DFT results

Task: estimate the r²SCAN-D4//ωB97X-D3(BJ) result for the gas-phase dissociative electron attachment e⁻ + iPr-fmd → CH3CHNCHNCH(CH3)2⁻ + CH3 (parent molecule: the neutral radical of the N,N'-diisopropylformamidinato ligand) (remark: not checked against measurements).
Answer: thermochemical threshold energy at 0 K 0.88 eV

Task: estimate the r²SCAN-D4//ωB97X-D3(BJ) result for the ligand redistribution SiCl4(g) + BH3(g) → SiHCl3(g) + BH2Cl(g) (remark: not checked against measurements).
Answer: activation enthalpy at 298 K (from separated reactants, singlet path) 43.3 kJ/mol

Q: What does DFT-r2SCAN give for a Hf atom (bonded to 5 O at 2.06 to 2.45 Å and 1 C at 2.20 Å; 2.3 Å into the monoclinic HfO2(001) from the electrode's outer plane) in a stack of monoclinic HfO2(001) between TaC(001) electrodes (remark: one small model of the interface)?
A: The Bader charge of Hf (ground state) is 2.56 e and the gain of electrons on the atom with a core hole (in the bands within about 1 eV of the Fermi level) is 0.58.

Q: What does HSE06 on r²SCAN+rVV10 geometries give for wurtzite ZnO containing 4.17 at.% calcium relative to total cations (stress-free, one quasi-random Zn46Ca2O48 cell, uniform polarization reversal through the layered hexagonal structure) (remark: not checked against measurements)?
A: The switching barrier is 124.3 meV per formula unit.

Q: What does harmonic transition-state theory on rev-vdW-DF2 give for metal–ligand bond scission in the adsorbed Ir(acac)3 precursor giving surface-bound Ir(acac)2 and acac species on Ir(211) (acac: acetylacetonate) (remark: this method missed its lab check on barriers; DFT didn't follow the whole path)?
A: The log10 of the forward rate constant in s⁻¹ (200 °C) is 1.1, the log10 of the forward rate constant in s⁻¹ (300 °C) is 3.3, the log10 of the forward rate constant in s⁻¹ (400 °C) is 4.9, the log10 of the backward rate constant in s⁻¹ (300 °C, per site at unit coverages) is -27.6 and the log10 of the reaction probability per collision from the gas (300 °C) is 0.0.

Task: estimate the rev-vdW-DF2//r²SCAN+rVV10 result for the reaction Ga(hfac)* + F* + Hhfac(g) → Ga(hfac)2* + HF(g) at a top Ga atom (originally bonded to 6 F) on GaF3(01-12) at its sixfold site (2.01 nm² cell) (remark: not checked against measurements; a state may be metastable).
Answer: reaction energy of the ligand's uptake 0.31 eV

Task: estimate the r²SCAN+rVV10//rev-vdW-DF2 result for adsorbed NbBr5 on Si-terminated NbSi2(10-12) (remark: the same calculation in rev-vdW-DF2 missed its lab check; some starts fell apart, so it may be short-lived).
Answer: adsorption energy (negative if bound) -2.97 eV and formation energy (against Nb(s), HBr(g) and H2(g)) -6.87 eV

Task: estimate the r²SCAN on r²SCAN+rVV10 geometries result for a C atom (bonded to 2 H, C and Ga; one of 3 alike) of intact adsorbed GaEt3 on Si(100)-(2×1) with one OH and one H coadsorbed on each dimer in a non-alternating arrangement along the row (coverage 0.85 per nm²).
Answer: Bader charge of C (ground state) -0.36 e, Bader charge of C (with the core hole, counting its charge) -1.19 e, adsorbate's gain of Bader electrons with the core hole (which overstates the charge transfer) 0.08 and range of the initial-state C 1s shifts over the like atoms (highest less lowest) 0.29 eV